harmonic transition-state theory on optB88-vdW//rev-vdW-DF2 predicts that the reaction cyclo[CCHCHCHCH]* → CHCHCHCHC* on Si-terminated tetragonal MoSi2(112) (remark: the same calculation in rev-vdW-DF2 missed its lab check on barriers; the surface itself rearranges; the barrier may be too low, as DFT didn't follow the whole path) has a log10 of the reverse rate coefficient in s⁻¹ at 300 °C of 3.7.
HSE06-D3(BJ)//r2SCAN+rVV10 gives the etch step *Ga + *NH2 + HF(g) → *Ga-F + NH3(g) (HF turning NH2 into NH3) on (10$\bar{1}$0)-oriented GaN with one Ga–NH$_{2}$ bond per surface Ga and one N–H bond per surface N (0.99 nm² cell) a calculated E$_{g}$ of the thin slab before reaction, surface states included of 3.57 eV, a position of the slab's highest filled level prior to reaction, with the vacuum level set to zero of -5.74 eV, a lowest unoccupied level of the slab relative to the vacuum level before reaction of -2.17 eV, a calculated post-step slab gap (thin slab, incl. surface states, free of gaseous products) of 3.57 eV, an E$_{HOMO}$ of the reacted slab (E$_{vac}$ = 0, any gas product removed) of -6.05 eV and a bottom of the slab's unoccupied states relative to vacuum at the end of the step, with any evolved gas removed of -2.48 eV.
DFT-LDA predicts that wurtzite AlN with 8.33% Zn and 8.33% Hf on the cation sublattice ((0001) film at +2% biaxial strain, one quasi-random Al40Zn4Hf4N48 cell) (remark: not checked against measurements) has an ε$_{⊥}$^S (static, E ⊥ c) of 9.23 and a static dielectric constant along c at fixed strain of 12.58.
r2SCAN-D4//ωB97X-D3(BJ) gives the formation of the SiF$_{2}$(SH)⁺/F⁻ ion pair in electron collisions with free SiF$_{3}$(SH) molecules (remark: not checked against measurements) an E$_{th}$ (thermochemical, 0 K) of 11.42 eV.
ωB97M-V//ωB97X-D3(BJ) gives cleavage of free InF(OH)$_{2}$⁺ into InF(OH) and OH with the charge remaining on InF(OH) (remark: not checked against measurements) a dissociation energy at 0 K of 1.10 eV.
RPBE ΔSCF on r2SCAN+rVV10 geometries gives a C atom (bonded to 2 H, O and C) of intact adsorbed EtOH on bare Co(0001) (coverage 1.19 per nm²) (remark: not checked against measurements) a core-level C 1s binding-energy shift (relative to C bonded to 2 H, O and C in gaseous EtOH, after adding the adsorbate-free surface's work function) of -0.98 eV.
PBE0-D3(BJ) on r2SCAN+rVV10 geometries predicts that the reaction Si-O + H2 → Si-H + H-O of one molecule with one Si-O bond in carbon-bridged OSG (SiCOH) with bridging CH$_{2}$:O = 1:3 (model Si$_{32}$C$_{16}$O$_{48}$H$_{32}$) (at one 1.63 Å bond picked as typical, with the attacked Si bonded to 4 O, and the leaving O to 2 Si at an angle of 128° to the bond) (remark: the glass is a bond-switching model) has a calculated Γ-point band gap of the cell before the molecule is introduced of 7.17 eV, a calculated E$_{g}$(Γ) of the cell in the reactant complex of 7.21 eV, a calculated band gap E$_{g}$ at Γ for the transition structure of 7.12 eV and a calculated product-state energy gap of the cell at the Gamma point of 7.13 eV.
transition-state theory on HSE06-D3(BJ)//r2SCAN+rVV10 gives Mo(C6H6)2 adsorbed on a full inhibitor layer of bis(dimethylamino)dimethylsilane (bound by SiMe2(NMe2)2 + H* → SiC4H12N* + C2H7N; 1.8 per nm²) on amorphous Al2O3 with 7.2 OH per nm² (1.11 nm² cell) (remark: not checked against measurements; a structure isn't fully relaxed; one patch of a glass that a learned potential made; the slab has a lower form; with estimated vibrations) a molecular desorption activation energy from the local Arrhenius slope at 250 °C of 0.55 eV, a log10 of the rate coefficient for molecular desorption in s⁻¹ at 150 °C of 9.9, a log10 of the rate coefficient for molecular desorption in s⁻¹ at 250 °C of 11.1 and a log10 of the rate coefficient for molecular desorption in s⁻¹ at 350 °C of 12.0.
r2SCAN+rVV10 predicts that the reaction Si-H* + EtOH → Si-OEt* + H2 (EtOH = ethanol) on 2×1-reconstructed Si(100) with both atoms of each dimer terminated by one H apiece (1.18 nm² cell) (remark: this method missed its lab check on barriers) has an activation barrier from the adsorbed state of 1.42 eV and an apparent activation energy relative to the separated reactants of 1.09 eV.
CCSD(T)//ωB97X-D3(BJ) gives the reaction BH(NH$_{2}$)(g) + e⁻ → BH(g) + NH$_{2}$⁻(g) (remark: not checked against measurements) an E$_{th}$ (thermochemical, 0 K) of 4.17 eV.
a mean-field microkinetic model on rev-vdW-DF2 (worse than guessing on published processes) predicts that the Ir(MeCp)(cod)/purge/N$_{2}$H$_{4}$/purge thermal ALD cycle for Ir growth on Ir(211) (doses: 10 Pa for 2 s then 100 Pa for 10 s, with 5 s purges, cod: 1,5-cyclooctadiene) (remark: this model missed its lab check; every site acts as a step edge in the model; the precursor already loosens a ligand as it lands; the model has no sink for the precursor's carbon, so any that stays limits growth; self-limited growth) has a net GPC (Ir, 400 °C) of 1.4 atoms/nm².
CCSD(T)//ωB97X-D3(BJ) predicts that the dissociative attachment process e + RuFCl$_{2}$ → Cl⁻ + RuFCl in the gas phase (remark: not checked against measurements) has an E$_{th}$ (thermochemical, 0 K) of -1.20 eV.
r2SCAN meta-GGA predicts that hexagonal Ti$_{5}$Si$_{3}$ (remark: not checked against measurements) has an a-axis ρ₀λ figure of merit in the constant-mean-free-path approximation of 27.0 ×10⁻¹⁶ Ω m², a product of bulk resistivity and electron mean free path for current along c, with constant mean free path of 16.3 ×10⁻¹⁶ Ω m² and a ρλ averaged over directions at constant λ of 22.1 ×10⁻¹⁶ Ω m².
r2SCAN meta-GGA gives wurtzite Al0.67Sc0.33N with Ge on 18.8% of the cation sites and compensating vacancies on 6.25% of the cation sites (stress-free, one quasi-random Al20Sc16Ge9N48 cell) an ε$_{⊥}$^S (static, E ⊥ c) of 10.19 and a static dielectric constant along c at fixed strain of 15.78.
HSE06 ΔSCF gives an O atom (bonded to 4 Hf at 2.15 to 2.24 Å; 5.1 Å into the amorphous HfO2 from the interface) in a stack of amorphous HfO2 on amorphous In2O3 (remark: atoms' shifts narrowly missed their lab check; one small model of the interface; includes this model's interface dipole) an oxygen 1s binding energy minus its average over the interior of the amorphous In$_{2}$O$_{3}$ layer of 0.19 eV.
r2SCAN+rVV10 on rescaled rev-vdW-DF2 geometries predicts that diffusion of O toward the bulk at the Ni/Si-terminated NiSi(111) surface (axes b < a < c, 1.3 O atoms/nm², from its most stable site on the surface to that up to 2.15 Å deep) (remark: not checked against measurements; the saddle leads to a state with a displaced host atom) has an overall ΔE‡ (no ZPE correction) of 3.72 eV.
harmonic transition-state theory on r2SCAN+rVV10//rev-vdW-DF2 gives the reaction HCl* → Cl* + H* on Si-terminated C54-TiSi2(111) precovered with 7.3 Cl per nm² (1.36 nm² cell) (remark: the same calculation in rev-vdW-DF2 missed its lab check on clean surfaces' barriers; the layer has a lower arrangement that the search missed; the surface itself rearranges; counts from the reactant's rearranged layer; the top may be too high, as its layer is in a higher form than the reactant's; may include a further rebuilding of the surface) a log10 of the reactive sticking coefficient at 300 °C, neglecting site blocking by the layer of -1.7.
HSE06 on r2SCAN geometries gives an O atom (neighbours Ga at 1.85 Å (which has 4 O), Ga at 1.87 Å (4 O), In at 2.21 Å (5 O); 2.94 Å from the defect) at an O vacancy (charge 0; the missing O was bonded to 2 In and 1 Ga; nearest metals Ga at 1.8 Å, In at 1.8 Å, In at 2.7 Å, Ga at 2.9 Å and Zn at 3.3 Å) in amorphous InGaZnO4 of low density (5.53 g/cm³) (remark: such values missed their lab check; a learned potential made the glass) a ¹⁷O NMR quadrupolar coupling parameter C_Q of 5.09 MHz and a η$_{Q}$ of 0.68.
RPBE on r2SCAN+rVV10 geometries gives individual Cr atom on a free-standing 1H-WS$_{2}$ membrane with a hole of one W atom and the six S atoms bonded to it (remark: the same calculation in r2SCAN+rVV10 missed its lab check; the empty opening is metastable) a maximum binding energy over all sites, relative to the free atom (positive = bound) of 5.15 eV and a ΔE$_{min}$ (ref. adatom on pristine sheet) of -4.61 eV.
HSE06+rVV10 on r2SCAN+rVV10 geometries predicts that one Ir atom on free-standing graphene with a 555-777 divacancy (remark: not checked against measurements) has an energy barrier for passing through the monolayer from the landing site of 2.10 eV.
HSE06 on r2SCAN+rVV10 geometries predicts that a free-standing (011) film of 8 cation layers cut from polar orthorhombic (Pca21) HfO2 (polar axis c, with 1 × (NH2⁻ added on the positive face and H⁺ added on the negative face) per 37 Å² cell) (remark: not checked against measurements; sensitive to the arrangement of H; the k-mesh can miss a band edge) has an IP of the P+ surface of 6.50 eV, an ionization potential of the negatively polarized surface of 5.38 eV, an E$_{ea}$ (positively polarised face) of 2.43 eV, an E$_{ea}$ (negatively polarised face) of 1.31 eV and a calculated band gap E$_{g}$ (counting any surface states) of 4.07 eV.
r2SCAN+rVV10 predicts that isopropoxodimethylaluminium adsorbed on a full inhibitor layer of bis(dimethylamino)dimethylsilane (bound by SiMe2(NMe2)2 → SiC6H17N2* + ½ H2; 1.9 per nm²) on Ru(0001) (clean surface) (1.57 nm² cell) (remark: not checked against measurements) has an adsorption energy for molecular (undissociated) adsorption, negative if favorable of -1.27 eV.
optB88-vdW//r2SCAN+rVV10 predicts that a full inhibitor layer of (dimethylamino)trimethylsilane (bound by SiMe3(NMe2) + H* → SiC3H9* + C2H7N) on Cu2O(100) with 5.6 bridging OH per nm² (a model of copper's native oxide) (1.43 nm² cell, 2.8 molecules per nm²) (remark: r2SCAN+rVV10 missed its lab check on layers' densities and losses) has a mean per-molecule reaction energy (ΔE) of -0.98 eV and a reaction energy for refilling the vacancy left by the most weakly bound molecule of -0.97 eV.
PBE0-D3(BJ) gives gaseous Ti(NMe2)3(acac) (acac: acetylacetonato) a r$_{min}$(Ti–N), centre to ligand of 1.881 Å, an upper end of the range of central Ti to ligand N distances of 1.921 Å, a r$_{min}$(Ti–O), centre to ligand of 2.045 Å, an upper end of the range of central Ti to ligand O distances of 2.104 Å, a q$_{IAO}$ of the central Ti of 1.37 e and a QTAIM charge on the central Ti of 2.18 e.
r2SCAN + T-matrix and Boltzmann transport gives $\mathrm{As_{i}}$ in β-Si$_{3}$N$_{4}$ (charge +2, 1 unpaired electron, no free-carrier scattering, 1e20 defects/cm³, averaged over directions) (remark: this method missed its lab check on dopants that give free carriers; the defect's scattering is probably a little low; leaves out scattering by the defect's spin or reorientation; this method makes the pure crystal's conductivity far too high; a defect's relative effect may be much too large; rough, as an atom is too loosely held to be harmonic) a decrease in the lattice contribution to the thermal conductivity at 300 K of 40 %.
r2SCAN+rVV10 gives WSe$_{2}$ (2H polytype, P63/mmc) containing 5.0×10²⁰ V atoms per cm³ on 3.12% of its W lattice sites (bulk layered crystal, periodic array of neutral dopants, at the undoped r2SCAN+rVV10 lattice) (remark: not checked against measurements; rough, as the carriers share unlike valleys) a ⟨Δa/a⟩ expected on full cell relaxation of -0.111 %, a c-axis lattice strain upon cell relaxation of -0.546 %, a stress-free strain perpendicular to c of 0.106 %, a linear lattice strain per unit dopant concentration of -2.21 Å^3 and a calculated bandgap variation arising from impurity-induced lattice strain alone of -0.027 eV.
r2SCAN+rVV10 gives the reaction APTES → Si(OEt)2(C3H8N)* + OEt* (APTES = (3-aminopropyl)triethoxysilane) on bare TiN(100) surface (1.16 nm² cell) (remark: this method missed its lab check on barriers; crowded by its periodic images) an activation barrier from the adsorbed state of 0.87 eV and an apparent activation energy relative to the separated reactants of -2.11 eV.
r2SCAN + Boltzmann transport with electron-phonon scattering gives MnP-type PtGe in Pnma (axes b < a < c) (remark: this method missed its lab check) a ρ$_{ph}$ along the a axis at 295 K of 27.4 μΩ-cm, a ρ$_{ph}$ along the b axis at 295 K of 17.3 μΩ-cm, an electrical resistivity due to phonon scattering at 295 K, current along c of 24.4 μΩ-cm, a phonon-limited electrical resistivity at 295 K from the direction-averaged conductivity of 22.2 μΩ-cm and an EMFP at 295 K (ρλ product / phonon-limited resistivity) of 8.22 nm.
harmonic transition-state theory on RPBE//rev-vdW-DF2 predicts that the reaction Ti(N(CH3)2)(Cp)* → Ti(N(CH3)2)* + (Cp)* on Al-terminated γ-TiAl(110) (remark: may include the slab's own magnetism) has a log₁₀ of the forward rate constant k$_{f}$ (s⁻¹) at 200 °C of -6.5, a log₁₀ of the forward rate constant k$_{f}$ (s⁻¹) at 300 °C of -2.9, a log₁₀ of the forward rate constant k$_{f}$ (s⁻¹) at 400 °C of -0.4 and a log10 k$_{b}$ (s⁻¹ per site, unit coverages) at 300 °C of 8.5.
PBE0-D3(BJ)//ωB97X-D3(BJ) gives the gas-phase dissociative ionization e⁻ + ReCl5 → ReCl4⁺ + Cl + 2 e⁻ (remark: not checked against measurements) an E$_{th}$ (thermochemical, 0 K) of 10.87 eV.
PBEsol ΔSCF on r2SCAN+rVV10 geometries predicts that an O atom (in CH2O2; bonded to H and C) of reacted HCOOH (turned into C2H5O2 (with CH3 from the slab, on Si)) on amorphous SiO$_{2}$ with a surface Si-CH$_{3}$ density of 4.1 nm⁻² (coverage 0.69 per nm²) (remark: not checked against measurements; one small patch, and a learned potential made the glass; other products may be lower) has an O 1s binding energy shift relative to O bonded to H and C in gas-phase HCOOH of -2.62 eV.
r2SCAN meta-GGA predicts that a Zn atom (neighbours O at 1.93, 1.97 and 1.99 Å; nearest metal Zn at 2.85 Å; 1.74 Å from the defect) with the most spin in its sphere at an O vacancy (charge +1; the missing O was bonded to 2 In and 1 Zn; nearest metals Zn at 1.7 Å, In at 2.1 Å, In at 2.1 Å, Zn at 2.9 Å and Zn at 3.2 Å) in a-InZnO (In:Zn = 1:2) (remark: a learned potential made the glass; this form is never the stable one in HSE06) has a s contribution to the local spin moment in the PAW sphere of 0.035 electrons, a l = 1 projected spin population in the atom's PAW augmentation sphere of 0.040 electrons and a n$_{d}$↑ − n$_{d}$↓ in the atom's PAW sphere of 0.004 electrons.